Computed values

formula; space group; system; functional; remark; gallium-69 contact hyperfine constant [MHz]; ⁶⁹Ga anisotropic hyperfine parameter b (A∥ = a + 2b) [MHz]
β-Ga2O3; C2/m; Li on Ga's site next to a vacancy of O, charge +1, spin 1/2, on the Ga site with 4 O at a mean 1.84 Å and the O site with 3 Ga at a mean 1.91 Å, about C1 symmetry, nucleus: Ga with 4 O at 1.83 to 1.86 Å, 3.32 Å from the atom with the most spin; DD-PBE0 on HSE06 geometries; the isotropic part lacks core polarization; -15.2; 0.51
GaN; -; complex of a lithium substitutional on gallium and a scandium substitutional on gallium (Li(Ga)–Sc(Ga)), charge 0, spin 1, about Cs symmetry, nucleus: Ga with 4 N at 1.93 to 1.94 Å, 1.94 Å from the atom with the most spin, mean of 2 alike; HSE06; the isotropic part lacks core polarization; -52.2; 0.58